Calculations on an O atom (bonded to 2 In and 1 Ga at 1.80 to 2.20 Å) in amorphous indium-gallium oxide (1:2 In:Ga) (defect-free, quenched sample 7) with r2SCAN meta-GGA (remark: such values missed their lab check; a learned potential made the glass) yield a quadrupole coupling C_Q of ¹⁷O of 5.39 MHz and a field-gradient asymmetry η of 0.06. With r2SCAN meta-GGA, we obtain for H_i point defect near the interface of a-Al<sub>2</sub>O<sub>3</sub> on a-Si<sub>3</sub>N<sub>4</sub> (4.6 Å into the amorphous Al2O3 from interface 1, bonded to 1 O at charge +1, bonded to 1 Al at charge -1, Fermi level at the VBM of amorphous Si3N4, against H2 molecules) (remark: one site in one model; not checked against measurements) a formation energy (charge -1) of 0.81 eV. With B3LYP-D4/C-PCM, we obtain for the aqueous SiF<sub>3</sub>-NHCH<sub>3</sub> + OH⁻ reaction (Si–N cleavage, SiCN cluster model) (3 further explicit waters, etchant at 1 mol/L, associative path) (remark: this method missed its lab check; ωB97M-V's Si-N barriers are far below those from measured etch rates) a Gibbs energy rise at 25 °C (between the two points that set ωB97M-V's barrier) of 30.8 kJ/mol. Calculations on an O atom (bonded to 1 Ga and 2 Zn; 3.06 Å from the defect) at interstitial H (charge -1; as H on metal; nearest metals Zn at 1.6 Å, Zn at 1.8 Å, Ga at 2.8 Å, Zn at 2.9 Å and Zn at 2.9 Å) in amorphous gallium-zinc oxide (1:1 Ga:Zn) with r2SCAN meta-GGA (remark: not checked against measurements; a learned potential made the glass; usually not the lowest form at this charge; without the cell's charged background, about 0.2 eV higher per unit of positive charge; with the core hole its sign may differ) yield an initial-state O 1s binding-energy shift (relative to its element's mean in the defect-free film) of -0.81 eV and an initial-state O 1s binding-energy shift (relative to the same atom without the defect) of -0.41 eV. Calculations on gaseous SiH(NMe2)2 (name: bis(dimethylamido)hydridosilicon) with binary-encounter-Bethe (BEB) theory on G0W0 levels//ωB97X-D3(BJ) (remark: not checked against measurements) yield a total electron-impact ionization cross section at 8 eV of 0.166 Å², a total electron-impact ionization cross section at 10 eV of 0.828 Å², a total electron-impact ionization cross section at 12 eV of 1.73 Å², a total electron-impact ionization cross section at 15 eV of 3.74 Å², a total electron-impact ionization cross section at 20 eV of 8.42 Å² and a total electron-impact ionization cross section at 30 eV of 15.1 Å². With DFT-LDA, we obtain for vacancy-compensated Ga-doped Hf<sub>0.25</sub>Zr<sub>0.75</sub>O<sub>2</sub> (monoclinic, P21/c) with 6.25% Ga on cation sites and 1.56% vacancies on O sites (stress-free, one quasi-random Zr23Hf7Ga2O63 cell) a mean static permittivity (at fixed strain) of 18.9, a lowest principal static permittivity (at fixed strain) of 15.9, a middle principal static permittivity (at fixed strain) of 19.7 and a highest principal static permittivity (at fixed strain) of 21.2. Calculations on the band of the antisymmetric Mo-N stretch of NH bonded to two Mo and N (mixed with the skeletal bend at NH bonded to two Mo and N; Mo-N stretch of NH2 bonded to Mo and N; one mode per cell) at the reacting site after the step N2H4 → NHNH2* + H* (N2H4 dissociates at a bond to H) on pristine Mo(110) (1.1 nm² cell) with r2SCAN+rVV10 (remark: not checked against measurements; the product may have lower forms) yield an infrared intensity (per cell, field normal to the surface) of 0.1 km/mol. With HSE06 ΔSCF on r2SCAN+rVV10 geometries, we obtain for a C atom (bonded to 2 O and C) of intact adsorbed acetic acid on bare anatase TiO2(101) (coverage 0.86 per nm²) (remark: not checked against measurements; less sure, as electrons probably drifted into a level that the hole pulls down) a core-level C 1s binding-energy shift (relative to C bonded to 2 O and C in gaseous AcOH) of -0.22 eV. Calculations on Br<sub>i</sub> migration in titanium aluminide (TiAl) (space group P4/mmm) (in the fastest direction, along [001], under 1 bar each of HBr and H2, as if the solution stayed dilute and no compound formed) with RPBE + harmonic transition-state theory on rescaled r2SCAN geometries and vibrations (remark: not checked against measurements; run without spin, though r2SCAN would give the crystal moments) yield a log10 of the permeability in atoms/(m s) (100 °C) of -64.6, a log10 of the permeability in atoms/(m s) (400 °C) of -28.1 and a log10 of the permeability in atoms/(m s) (800 °C) of -11.1. Calculations on an O atom (bonded to C, and to Hf of the surface; accepting an H bond from N) of intact adsorbed HCOOH on aminated m-HfO<sub>2</sub>(001) (3.8 μ-NH<sub>2</sub> nm⁻², 3.8 μ-OH nm⁻²) (coverage 0.95 per nm²) with HSE06 ΔSCF on r2SCAN+rVV10 geometries (remark: its lab check passed, but had no case like this; the surface is metastable, as it has a lower form; at best metastable, as a reacted form is lower; less sure, as electrons probably drifted into a level that the hole pulls down) yield a core-level O 1s binding energy (from the vacuum level of the adsorbate-free surface, calibrated to one measured line) of 537.78 eV and a core-level O 1s binding-energy shift (relative to the substrate's own line) of 3.09 eV. Calculations on an ordered monolayer of the phosphonic acid C18H39O3P (R-PO(OH)2 → RPO3H* + H*, R = octadecyl, H* on a surface anion) on bare tetragonal SrTiO3(001), TiO2-ended (3.3 molecules per nm², 1 per cell) with optB88-vdW on rev-vdW-DF2 geometries (remark: this kind of calculation missed its lab check; such changes were mostly too negative) yield a change in work function on coating (the step in the vacuum level, with no band bending) of -0.88 eV. With r2SCAN+rVV10 with HSE06 band edges, we obtain for Sn on S's site in galena (PbS) (space group Fm-3m) (remark: a further charge may be stable; this method missed its lab check) a highest stable charge of 4 e. With optB88-vdW//rev-vdW-DF2, we obtain for the surface reaction SiH<sub>2</sub>F* → SiHF* + H* over ZrSi<sub>2</sub>(021), Si-terminated, axes c < a < b (remark: the same calculation in rev-vdW-DF2 missed its lab check) an activation barrier from the adsorbed reactant of 0.61 eV. Calculations on a Pca2_1 Hf<sub>0.5</sub>Zr<sub>0.5</sub>O<sub>2</sub> (011) slab in vacuum (6 cation layers) (polar axis c, Hf and Zr in alternate planes, 1×2 cell, with 1 × (O²⁻ added on the positive face and O²⁻ taken off on the negative face) per 75 Å² cell) with PBEsol on r2SCAN+rVV10 geometries (remark: not checked against measurements; the bare film is only metastable) yield an energy change from the bare film (per pair of charges put on the faces, negative if favorable) of -2.195 eV. With RPBE, we obtain for a C adatom with one dangling bond and three Si back-bonds, positioned over a second-layer C, near the 4H-SiC/SiO<sub>2</sub> interface on the polar faces (0.5 Å into the amorphous SiO2 from interface 1, the Si face, (0001), of 4H-SiC against SiO2, total charge 0, reaction: among the atoms of C• + H2O, a step that breaks Si-C and O-H and forms C-H) (remark: one path at one site in one model; a more direct path may be much lower; the start is hardly a minimum; not checked against measurements) a forward barrier of 0.00 eV. Calculations on gaseous BCl2(dmae) (name: dichloro(2-dimethylaminoethoxy)borane) with G0W0@ωB97X-D3(BJ)//ωB97X-D3(BJ) yield a binding energy of occupied level 13 (counted from the highest, with levels of like energy grouped) of 15.5 eV, a binding energy of occupied level 14 (counted from the highest, with levels of like energy grouped) of 16.2 eV, a binding energy of occupied level 15 (counted from the highest, with levels of like energy grouped) of 16.5 eV, a binding energy of occupied level 16 (counted from the highest, with levels of like energy grouped) of 17.4 eV, a binding energy of occupied level 17 (counted from the highest, with levels of like energy grouped) of 17.7 eV and a binding energy of occupied level 18 (counted from the highest, with levels of like energy grouped) of 18.6 eV. Calculations on vacancy-mediated Y diffusion in tantalum nitride (TaN) (space group P-62m) (on Ta's site, paired with a vacancy of Ta) with PBEsol on r2SCAN geometries (remark: not checked against measurements; activation energies built on it missed their lab check) yield a migration barrier (within the (001) plane) of 3.66 eV, a upper bound on the migration barrier (in all three dimensions) of 4.19 eV and a top of the highest hop in which the guest moves (above the lowest guest-vacancy pair) of 1.91 eV. Calculations on one impact of a neutral 25 eV Ne atom on dimerized Si(100) (2×1) with a single Br chemisorbed on every dimer atom (incident along the normal, on a line that passes 0.93 Å from Br 2.1 Å above the top and 0.70 Å from Si at the top, slab at 0 K, depths below the host's highest atom, negative above it) with r2SCAN molecular dynamics (remark: one trajectory, not a mean) yield a kinetic energy of the projectile (at 25.3 fs) of 16.35 eV, a kinetic energy of the projectile (at 30.5 fs) of 17.26 eV, a kinetic energy of the projectile (at 68.4 fs) of 5.54 eV, a kinetic energy of the projectile (at 113.5 fs) of 5.87 eV, a kinetic energy of the projectile (at 165.4 fs) of 5.85 eV and a kinetic energy of the projectile (at 208.8 fs) of 5.89 eV. With DD-r2SCAN, we obtain for a Br atom occupying an O lattice site in bixbyite indium oxide (space group Ia-3) (net spin 1 μB at charge +2 and 0 μB at charge +1) a mass-weighted displacement ΔQ between the charge states (+2/+1) of 4.90 amu^½ Å and a largest displacement of an atom between the charge states (+2/+1) of 0.29 Å. Calculations on a Ga atom (bonded to 5 O; 3.34 Å from the defect) at an O vacancy with one H 2.1 Å away (charge -1; as H on metal; the missing O was bonded to 1 In and 2 Ga; the metals nearest to the vacant site are Ga at 1.4 Å, In at 1.7 Å, Ga at 2.5 Å, Ga at 3.4 Å and Ga at 3.4 Å) in amorphous In-Ga oxide (In:Ga = 1:1) with LAK on r2SCAN geometries (remark: such values missed their lab check; a learned potential made the glass; the structure isn't a minimum in HSE06; metals trap two of the electrons, and in HSE06 such forms are almost never as stable as charge +1) yield a quadrupole coupling C_Q of ⁷¹Ga of -7.6 MHz. Calculations on the reaction 1/2 H2(g) → H(surface) on initially unpassivated niobium (110) surface with hydrogen adsorbed to an areal density of 1.1 atoms/nm² (0.92 nm² cell) with r2SCAN+rVV10 (remark: this method missed its lab check) yield a mean reaction energy (from zero up to this coverage) of -1.07 eV. Calculations on a Ta atom (bonded to 5 F, and to N of the surface) of intact adsorbed TaF5 on pristine TiN(100) (coverage 0.86 per nm²) with r2SCAN+rVV10 yield a shortest bond length Ta-F of 1.90 Å, a longest bond length Ta-F of 1.97 Å, a bond length Ta-N (to the surface) of 2.03 Å and a height above the adsorbate-free surface's top heavy atom of 2.1 Å. With transition-state theory on rev-vdW-DF2//r2SCAN+rVV10, we obtain for the reaction H(g) + H* → H2(g) (abstraction by a radical) at a surface N adatom on H-covered AlN(0001)-2×2 with N adatoms (1.00 nm² cell) (remark: r2SCAN+rVV10 missed its lab check on barriers) a log10 of the rate of crossing the barrier in s⁻¹ (from the gas at 1 Torr, per free site, 1100 °C) of 4.8, a log10 of the rate of crossing the barrier in s⁻¹ (from the gas at 1 Torr, per free site, 1350 °C) of 5.0 and a log10 of the rate of crossing the barrier in s⁻¹ (from the gas at 1 Torr, per free site, 1600 °C) of 5.1. Calculations on an O atom (bonded to 1 In and 3 Zn; 3.56 Å from the defect) at an O vacancy (charge +2; the missing O was bonded to 1 In and 3 Zn; nearest metals Zn at 2.1 Å, Zn at 2.1 Å, In at 2.5 Å, Zn at 2.8 Å and In at 3.3 Å) in amorphous indium-zinc oxide (1:3 In:Zn) with r2SCAN meta-GGA (remark: not checked against measurements; a learned potential made the glass; without the cell's charged background, about 0.2 eV higher per unit of positive charge; with the core hole its sign may differ) yield an initial-state O 1s binding-energy shift (relative to its element's mean in the defect-free film) of 0.64 eV and an initial-state O 1s binding-energy shift (relative to the same atom without the defect) of 0.15 eV. Calculations on the reaction Al(CH3CH(CH2)CH3)(Me-amd)* → Al(Me-amd)* + CH3CH(CH2)CH3* on Al/Ru-terminated RuAl(110) (Me-amd: N,N'-dimethylacetamidinate) with harmonic transition-state theory on rev-vdW-DF2 (remark: this method missed its lab check on barriers) yield a log10 of the forward rate constant in s⁻¹ (200 °C) of 9.4, a log10 of the forward rate constant in s⁻¹ (300 °C) of 10.1, a log10 of the forward rate constant in s⁻¹ (400 °C) of 10.7 and a log10 of the backward rate constant in s⁻¹ (300 °C, per site at unit coverages) of 8.5. With r2SCAN meta-GGA, we obtain for Tl-doped Si<sub>3</sub>Ge (P-4m2, 3.12% of Ge sites substituted, 3.8×10²⁰ cm⁻³) (ordered alloy, periodic array of neutral dopants, at the undoped r2SCAN lattice, site symmetry -42m) (remark: not checked against measurements) a mean nearest-neighbor distance of Tl of 2.532 Å, a displacement of Tl from the lattice site of 0.00 Å and a mean nearest-neighbor distance of the replaced atom in the undoped host of 2.396 Å. Calculations on a-HfO<sub>2</sub>/a-SiO<sub>2</sub> interface with a nearby oxygen vacancy (2.9 Å into the amorphous HfO2 from interface 2, total charge +1, reaction: H in the O vacancy → the vacancy + H on a nearby anion) with HISS + transition-state theory with a kT/h prefactor (remark: one path at one site in one model; not checked against measurements) yield a log10 of the zero-point-corrected forward rate per second (at 125 °C) of -31.6 and a log10 of the zero-point-corrected forward rate per second (at 400 °C) of -13.2. With RPBE//rev-vdW-DF2, we obtain for the reaction H2* → 2 H* on Co/Si-terminated CoSi(100) precovered with 13.7 Si per nm² (1.17 nm² cell) (remark: it binds differently on the clean surface) an energy of the transition state less that on the clean surface, both relative to the gas of 0.71 eV. With DFT-LDA, we obtain for polar orthorhombic (Pca21) HfO2 with Y on 6.25% of the cation sites and compensating vacancies on 1.56% of the O sites (clamped to the polar phase's (111) plane at +3% biaxial strain, in its own lowest orientation, one quasi-random Hf30Y2O63 cell) (remark: not checked against measurements) an energy relative to the polar Pca21 film of 0.0 meV per formula unit. Calculations on vacancy-mediated Sc diffusion in titanium disilicide (TiSi<sub>2</sub>) (space group Cmcm) (on Ti's site, paired with a vacancy of Ti, axes a < c < b) with optB86b-vdW on r2SCAN geometries (remark: not checked against measurements; an upper bound; activation energies built on it missed their lab check) yield a migration barrier (along [001]) of 4.96 eV, a upper bound on the migration barrier (within the (010) plane) of 5.43 eV, a upper bound on the migration barrier (in all three dimensions) of 6.45 eV and a top of the highest hop in which the guest moves (above the lowest guest-vacancy pair) of 4.43 eV. Calculations on CHCHCCHC(ads) → CHCHCCH(ads) + C(ads) on Rh(100) with harmonic transition-state theory on rev-vdW-DF2 (remark: this method missed its lab check on barriers) yield a log10 of the forward rate constant in s⁻¹ (200 °C) of 3.4, a log10 of the forward rate constant in s⁻¹ (300 °C) of 5.1, a log10 of the forward rate constant in s⁻¹ (400 °C) of 6.4 and a log10 of the backward rate constant in s⁻¹ (300 °C, per site at unit coverages) of -3.5. With ωB97X-D3(BJ), we obtain for the gas-phase reaction TiCl<sub>3</sub>F + HF → TiCl<sub>2</sub>F<sub>2</sub> + HCl an activation entropy at 298 K and 1 bar (from separated reactants, singlet path) of -139.2 J/(mol K) and a zero-point contribution to the activation enthalpy (from separated reactants, singlet path) of -3.4 kJ/mol.